Computed values

crystal & system & method & min. optical phonon freq. at Γ (imag. as negative) [cm⁻¹] \\
\hline
CaF2-type nickel disilicide & (001)-plane biaxial strain: +2.4%, cell clamped out of plane & GGA-PBE & 267.2 \\